DFT results

| crystal | system | theory | remark | result |
|---|---|---|---|---|
| amorphous silicon oxycarbide with 9% C and no H (modelled as Si42C10O64) | one Cl2 molecule, at one cell's bottleneck, in a ring of 9 Si and 9 O atoms, centred 2.43 Å from the nearest atom of the undisturbed glass, closest contact Cl to O 2.63 Å | r2SCAN+rVV10 | the glass is a bond-switching model; for the intact gas, which may also react with the glass | diffusion jump length λ 3.2 Å; largest net atomic displacement in the glass network on barrier crossing 0.4 Å; hopping barrier for that one jump from its shallower minimum, using coarser settings 0.31 eV; Em of that single hop from its lower-energy site (coarser settings) 0.97 eV |
| ion-pair production in the gas phase (e + BH3(NH3) → BH2(NH3)⁺ + H⁻ + e) | - | B2GP-PLYP-D3(BJ)//ωB97X-D3(BJ) | not checked against measurements | thermochemical threshold at 0 K 9.30 eV |